amorphous In2O3, In atom (bonded to 5 O; 2.58 Å from the defect) at an O vacancy holding two H (charge +2; as one H on metal and a hydroxyl; the missing O was bonded to 4 In; nearest metals In at 2.1 Å, In at 2.5 Å, In at 2.8 Å, In at 2.9 Å and In at 3.5 Å) by DFT (r2SCAN) (remark: not checked against measurements; a learned potential made the glass; without the cell's charged background, about 0.2 eV higher per unit of positive charge; with the core hole its sign may differ) => initial-state indium 1s core-electron binding energy minus its mean value in the film without defects 0.09 eV, In 1s binding energy shift in the initial-state approximation, relative to the same atom without the defect 0.38 eV
w-AlN:Lu with Lu at 33.3% of cation sites, (0001) epitaxial film, +1% biaxial strain, alloy modeled by one Al$_{32}$Lu$_{16}$N$_{48}$ SQS by DFT-PBEsol (remark: not checked against measurements) => a-axis length 3.350 Å, c-axis lattice constant 5.038 Å
gas-phase dissociative electron attachment e⁻ + W(CO)5(NCMe) → W(CO)5⁻ + MeCN, NCMe: acetonitrile by PBE0-D3(BJ)//ωB97X-D3(BJ) (remark: not checked against measurements) => thermochemical onset at 0 K -0.71 eV
NH$_2$NH* → NHNH* + H* on W(110) by rev-vdW-DF2 => TS N···H distance (bond cleavage) 1.39 Å, magnitude of the imaginary vibrational wavenumber at the saddle point, slab kept rigid 1433 cm⁻¹, Bader charge on the adsorbate in the transition state (net) -0.82 e, ΔZPE‡ (forward) -0.25 eV
Si-Si scission by HF$_2$⁻(aq) (Si model cluster: SiH$_2$(OH)-SiH$_2$SiH$_3$), 1 M etchant, 3 more waters treated explicitly, associative channel by PBE0-D3(BJ)/SMD//B3LYP-D4 (remark: this method missed its lab check) => relative free energy of the product complex (PC) at 25 °C, with the sum of the isolated reactants set to zero -74.7 kJ/mol
amorphous Si$_{44}$N$_{62}$H$_{26}$ (a model of SiN:H at 20 at.% H concentration), reaction Si-H + H2O → Si-OH + H2 of one molecule with one Si-H bond, lowest value found among bonds of this type by rev-vdW-DF2 on r2SCAN+rVV10 geometries (remark: barely checked against measurements; the glass is a bond-switching model; probably about 0.2 eV too low, to judge by coupled cluster on molecules) => energy of the transition state with respect to the separated reactants (free molecule and glass) 0.70 eV
amorphous SiO$_2$ with a surface OH density of 4.1 nm⁻², Hf atom (in a molecule with no bond to the surface; bonded to 2 Cl and 10 C) of intact adsorbed HfCp2Cl2, adsorption density 0.69 nm⁻² by r2SCAN on r2SCAN+rVV10 geometries (remark: one small patch, and a learned potential made the glass; the surface is metastable, as it has a lower form) => Bader atomic charge q(Hf) in the electronic ground state 2.18 e, Bader charge on core-ionised Hf, counting the hole's positive charge 2.06 e, gain in QTAIM electron population of the adsorbate due to the core hole (exaggerates the charge transfer) 0.06
gas-phase electron-impact dissociative ionization e + LaI$_2$(OH) → LaI$_2$⁺ + OH + 2e by ωB97M-V//ωB97X-D3(BJ) (remark: not checked against measurements) => thermochemical onset at 0 K 11.55 eV
amorphous In-Ga-Zn-O (In:Ga:Zn = 4:2:3), Ga atom (bonded to 5 O; 3.33 Å from the defect) at an O vacancy holding two H (charge +2; as one H on metal and a hydroxyl; the missing O was bonded to 3 In and 1 Zn; nearest metals In at 2.0 Å, Zn at 2.1 Å, In at 2.3 Å, In at 2.7 Å and Ga at 3.1 Å) by LAK on r2SCAN geometries (remark: such values missed their lab check; a learned potential made the glass) => ⁷¹Ga NMR quadrupolar coupling parameter C_Q 11.2 MHz
aluminum nitride [P6$_3$mc], ordered alloy with manganese at a site fraction x = 1/8 on the aluminum sublattice, wurtzite, charge-neutral Al$_7$MnN$_8$ supercell, space group P3m1, (10$\bar{1}$0)[$\bar{1}$2$\bar{1}$0] shear, other stress components relaxed by HSE06 on r2SCAN geometries (remark: not checked against measurements; earlier instabilities weren't tested) => theoretical strength in shear τ$_{th}$ (estimated at the strain of the r²SCAN stress peak) 13.5 GPa
reaction Ni(dmap)* → Ni(CH3N(CH2)CH2CH(CH3)O)* + H* on Ni-terminated δ-Ni2Si(100) (axes b < a < c), dmap: 1-dimethylamino-2-propoxide by rev-vdW-DF2 (remark: this method puts whole depositions too far uphill) => reaction energy relative to isolated adsorbed species, without coadsorbate interactions 0.55 eV
gas-phase reaction GeH3(vinyl) → GeH4 + C2H2 by transition-state theory on PBE0-D3(BJ) (remark: not checked against measurements) => log10(k∞/s⁻¹) at 200 °C -27.7, log10(k∞/s⁻¹) at 300 °C -20.4, log10(k∞/s⁻¹) at 400 °C -15.2